DFT results

With DD-RSH-CAM, we obtain for Er on Ge's site in α-quartz GeO2 [P3121] (remark: this charge state isn't settled) a nearest-neighbour Er–O distance, charge state -1 of 2.08 Å and an off-center displacement of Er (charge state -1) of 0.22 Å.